{"formula": "ordered Mo0.75W0.25SiGe", "sg": "Immm, no. 71", "xc": "optPBE-vdW", "remark": "doubtful: it includes the strain energy of another functional's geometry", "energy relative to the composition-weighted average of MoSiGe and WSiGe in their Cmmm forms [meV per atom]": 0.137}